DFT results

formula; symmetry; case; method; remark; result
AuSbO2; No. 166; constrained to the InSbO2 lattice; r2SCAN+D3(BJ); -; "DOS within ~0.2 eV of EF 1.222 states/eV per atom; mean Fermi speed 2.746 10⁵ m/s"
C6H8B2O4; No. 2; ε_biax = +2.4% in the (010) plane, all other strains zero; mTASK; -; calculated direct band gap 4.551 eV
Sr2ZnWO6; Fm-3m; -; DFT (r2SCAN); -; calculated band-gap energy 3.26 eV
Cs2CdSnTeSe3; Cmm2; -; hybrid DFT (HSE06); -; ΔE relative to the Cm configuration -0.490 meV per atom
CuCo2Ni; No. 119; -; PET-OMat-S (machine-learned potential); without LO-TO splitting; highest optical phonon frequency at Γ 272 cm-1
CuAl3In2Se8; No. 81; -; GW (G₀W₀@HSE06); -; "reflectance (589 nm) 21.77 %; real refractive index (589 nm) 2.747; extinction coefficient k at 589 nm 0.073; real refractive index (193 nm) 2.777; extinction coefficient k at 193 nm 1.539"
Ba5Al6; No. 187; -; SCAN+rVV10; -; DOS within ~0.4 eV of EF 0.607 states/eV per atom
Al3AsS3; No. 8; -; MS2; -; directional harmonic mean hole mass ⟨1/mh*⟩⁻¹ 0.694 m_0
Ni2Pd2Si; No. 65; -; DFT (r2SCAN); -; "length of lattice vector a 3.525 Å; unit cell dimension b 9.669 Å; lattice parameter c 3.914 Å; density 8.922 g cm⁻³; nearest-neighbor distance averaged over all atoms 2.337 Å"
C10H8Br2Cl2Sb2Pt; No. 2; -; DFT (LDA); -; calculated direct band gap 0.353 eV
Ni3C; P6322; -; SevenNet-l3i5 (machine-learned potential); -; volume per atom 9.9 Å³/atom
InSO3H; P-1; -; DD-r2SCANH; -; calculated band-gap energy 4.18 eV
Co2CuIn4; No. 12; constrained to the Co2CuAl4 lattice; hybrid DFT (HSE06); -; magnetization M 0.35 μ_B/atom
HfPt2S2Se4; No. 164; -; rev-vdW-DF2; -; DOS within ~0.2 eV of EF 0.134 states/eV per atom
Hf3TaN; No. 221; -; DFT (PBEsol); -; "DOS within ~0.2 eV of EF 0.547 states/eV per atom; polycrystalline shear modulus in the Voigt-Reuss-Hill approximation 105.4 GPa; Young's modulus (Voigt–Reuss–Hill average) 265.3 GPa; elastic tensor component C11 303.5 GPa; elastic tensor component C12 122.8 GPa; elastic tensor component C44 116.8 GPa"
Y2In4O9; No. 8; (001)-plane biaxial strain: +2%; DFT (r2SCAN); -; "longest Y–neighbour distance in the first coordination sphere 2.515 Å; strain component in the direction normal to (001) -1.553 %"
W2Re2S3Te5; P3m1; -; rVV10; -; "density 8.780 g cm⁻³; nearest-neighbor distance averaged over all atoms 2.628 Å; length of lattice vector a 3.464 Å; lattice parameter c 26.83 Å; average of the 6 shortest interatomic distances from the W site 2.686 Å"
TiRh; No. 123; (001)-plane biaxial strain: +2%; r2SCAN-L; -; "DOS within ~0.2 eV of EF 1.368 states/eV per atom; mean Fermi speed 3.338 10⁵ m/s; average in-plane normal stress (+ tensile, − compressive) 2.138 GPa"
Y6Sc2O; No. 225; -; DFT (r2SCAN); -; "DOS within ~0.2 eV of EF 1.357 states/eV per atom; polycrystalline shear modulus in the Voigt-Reuss-Hill approximation 14.03 GPa; Young's modulus (Voigt–Reuss–Hill average) 38.52 GPa; elastic tensor component C11 54.27 GPa; elastic tensor component C12 48.76 GPa; elastic tensor component C44 34.67 GPa"
Cs2CuRhF6; No. 225; -; DD-r2SCANH; -; calculated band-gap energy 2.87 eV
Fe2CoNi; No. 187; -; EAM (force field); -; "polycrystalline shear modulus in the Voigt-Reuss-Hill approximation 45.90 GPa; Young's modulus (Voigt–Reuss–Hill average) 124.8 GPa; elastic tensor component C11 215.6 GPa; elastic tensor component C12 153.6 GPa; elastic tensor component C13 76.81 GPa; elastic tensor component C33 286.7 GPa"
Pd5Au; No. 123; -; DFT (r2SCAN); -; "density 13.11 g cm⁻³; nearest-neighbor distance averaged over all atoms 2.762 Å; length of lattice vector a 2.807 Å; lattice parameter c 11.73 Å; average of the 12 shortest interatomic distances from the Au site 2.834 Å"
TaZnCd2In3; C2/m; -; r2SCAN+rVV10; -; volume per atom 21.4 Å³/atom
IrMn8; No. 139; -; DFT (PBEsol); "not the ground state; doubtful"; "elastic tensor component C44 204.3 GPa; VRH Poisson's ratio 0.287; vL (polycrystal) 7.012 km s⁻¹; transverse elastic wave velocity in the polycrystal 3.834 km s⁻¹; Debye temperature from elastic constants 575.8 K"
Y2ScAlO6; No. 148; uniaxial [0001] strain of -1.6%; PBE0; -; calculated direct band gap 6.779 eV
TiCo7; No. 225; -; DFT (PBEsol); -; "DOS within ~0.2 eV of EF 1.231 states/eV per atom; DOS spin polarization near EF -46.79 %; polycrystalline shear modulus in the Voigt-Reuss-Hill approximation 102.5 GPa; Young's modulus (Voigt–Reuss–Hill average) 265.9 GPa; elastic tensor component C11 295.1 GPa; elastic tensor component C12 180.7 GPa"
Ca3Ti2O7; Cmc21; +0.75% biaxial strain in the (001) plane; DFT (PBEsol); -; volume per atom 11.9 Å³/atom
CoRh2Se2O2; No. 74; -; PET-OMAD-S (machine-learned potential); -; lowest zone-centre optic mode frequency (negative when imaginary) 74.74 cm-1
NbRuIr2; P4/mmm; -; DFT (r2SCAN); doubtful: differences from other cells or methods may come from unequal k-meshes, smearings or other settings; elastic tensor component C44 245.1 GPa
BaCo3Cu2; No. 191; -; PBEsol+SOC; -; magnetization M 0.70 μ_B/atom
magnesium zirconate (MgZrO3); No. 99; -; r2SCAN+D3(BJ); -; average electron effective mass 0.45 m_0
Ga4BP5; R3m; at 9 GPa; hybrid DFT (HSE06); -; average electron effective mass 0.38 m_0